Computed values

Crystal, Symmetry, Functional, Result
Ni2P, Fm-3m, r2SCAN meta-GGA, average QTAIM charge of Ni 0.21 e; average QTAIM charge of P -0.41 e
Fe3VSb2P6O24, No. 1, r²SCAN+U, average QTAIM charge of Fe 2.06 e; average QTAIM charge of V 2.12 e; average QTAIM charge of Sb 2.10 e; average QTAIM charge of P 3.89 e; average QTAIM charge of O -1.49 e
LaMg11Rh, C2/m, r2SCAN meta-GGA, average QTAIM charge of La 1.10 e; average QTAIM charge of Rh -6.65 e
Cs2GeTe2S, C2/m, r²SCAN+rVV10, average QTAIM charge of Cs 0.79 e; average QTAIM charge of Ge 0.86 e; average QTAIM charge of Te -0.75 e; average QTAIM charge of S -0.94 e
Bi2HoO4Cl, No. 123, r2SCAN meta-GGA, average QTAIM charge of Ho 2.25 e; average QTAIM charge of Bi 1.89 e; average QTAIM charge of O -1.31 e; average QTAIM charge of Cl -0.78 e
Bi3AsS6, No. 11, r²SCAN+rVV10, average QTAIM charge of Bi 1.35 e; average QTAIM charge of As 0.89 e; average QTAIM charge of S -0.82 e
CrMn2Pd9, P4/mmm, r2SCAN meta-GGA, average QTAIM charge of Cr 1.03 e; average QTAIM charge of Mn 0.99 e; average QTAIM charge of Pd -0.33 e
RuCaRa2O6, No. 225, r2SCAN meta-GGA, average QTAIM charge of Ra 1.63 e; average QTAIM charge of Ca 1.56 e; average QTAIM charge of Ru 2.24 e; average QTAIM charge of O -1.18 e
ZnRu3La3, No. 11, r2SCAN meta-GGA, average QTAIM charge of La 1.19 e; average QTAIM charge of Ru -1.13 e; average QTAIM charge of Zn -0.19 e
Ga2ZnMg6, No. 71, r2SCAN meta-GGA, average QTAIM charge of Mg 1.41 e; average QTAIM charge of Zn -2.69 e; average QTAIM charge of Ga -2.90 e
Rh6YSrB4, No. 47, r2SCAN meta-GGA, average QTAIM charge of Sr 1.32 e; average QTAIM charge of Y 1.64 e; average QTAIM charge of Rh -0.44 e; average QTAIM charge of B -0.08 e
Mg2BiSbO6, No. 146, r2SCAN meta-GGA, average QTAIM charge of Bi 1.97 e; average QTAIM charge of Mg 1.76 e; average QTAIM charge of Sb 3.00 e; average QTAIM charge of O -1.41 e
Pu2RbF7, No. 65, r²SCAN+U, average QTAIM charge of Rb 0.94 e; average QTAIM charge of Pu 2.34 e; average QTAIM charge of F -0.80 e
Au2Pd15La2, No. 166, r2SCAN meta-GGA, average QTAIM charge of La 1.74 e; average QTAIM charge of Pd -0.21 e; average QTAIM charge of Au -0.20 e
Ca2Au3Zn2, C2/m, r2SCAN meta-GGA, average QTAIM charge of Ca 1.43 e; average QTAIM charge of Au -1.01 e; average QTAIM charge of Zn 0.08 e
AlMg11Y, No. 12, r2SCAN meta-GGA, average QTAIM charge of Y 1.34 e; average QTAIM charge of Mg 0.80 e; average QTAIM charge of Al -5.32 e
Na4TlRh3O8, R-3m, r2SCAN meta-GGA, average QTAIM charge of Na 0.87 e; average QTAIM charge of Tl 1.45 e; average QTAIM charge of Rh 1.28 e; average QTAIM charge of O -1.10 e
Al7Cu2Sc3, No. 166, r2SCAN meta-GGA, average QTAIM charge of Sc 1.43 e; average QTAIM charge of Cu -2.12 e; average QTAIM charge of Al 0.00 e
MnCuTlS3, No. 11, r2SCAN meta-GGA, average QTAIM charge of Tl 0.66 e; average QTAIM charge of Cu 0.52 e; average QTAIM charge of Mn 1.34 e; average QTAIM charge of S -0.84 e
KVO8I2, No. 14, r2SCAN meta-GGA, average QTAIM charge of K 0.91 e; average QTAIM charge of V 2.26 e; average QTAIM charge of I 2.70 e; average QTAIM charge of O -1.07 e
InMg4Ba2Si3, No. 115, r2SCAN meta-GGA, average QTAIM charge of Ba 1.18 e; average QTAIM charge of Mg 1.47 e; average QTAIM charge of In -1.19 e; average QTAIM charge of Si -2.35 e
BiUVO6, P-31c, r²SCAN+U, average QTAIM charge of Bi 2.07 e; average QTAIM charge of U 2.98 e; average QTAIM charge of V 1.98 e; average QTAIM charge of O -1.17 e
molybdenum trioxide, No. 129, r2SCAN meta-GGA, average QTAIM charge of Mo 2.90 e; average QTAIM charge of O -0.97 e
RbLiCeBr6, P-31c, r²SCAN+rVV10, average QTAIM charge of Rb 0.86 e; average QTAIM charge of Li 0.91 e; average QTAIM charge of Ce 2.06 e; average QTAIM charge of Br -0.64 e